AbA BcB AbA polytype of 3-layer WS2, sites lettered from the bottom, anions in capitals by r2SCAN+rVV10 -> lattice constant (fixed at the lone layer's) 3.173 Å, electrostatic potential step (vacuum above minus below) 0.0 mV, out-of-plane 2D polarization (positive upward) 0.000 pC/m
parallel-stacked bilayer MoS2 along the AbA BcB → AbA CaC sliding path, at +1% biaxial strain, sites lettered from the bottom, anions in capitals by r2SCAN+rVV10 (remark: not checked against measurements) -> lattice constant (fixed at the lone layer's with this strain) 3.203 Å, change in the electrostatic potential step (vacuum above minus below) 114.7 mV, switchable 2D polarization (half the magnitude of the change in the vertical dipole per area) 0.508 pC/m, interlayer binding energy 21.24 meV/Å², sliding barrier 15.10 meV per unit cell, sliding barrier per area 1.699 meV/Å²